DFT results

We ran TASK on near-interfacial V_O in an amorphous HfO₂/In₃GaZn₂O₈ bilayer, both layers amorphous (in the amorphous In₃GaZn₂O₈, 0.5 Å away from interface 2) (remark: one site in one model; one charge is only metastable; the defect moves or rebonds away from this site; a lower structure may be missing; the same calculation in HSE06 missed its lab check) and found that its +2/+1 trap level above the valence band edge of amorphous In₃GaZn₂O₈ is 3.49 eV.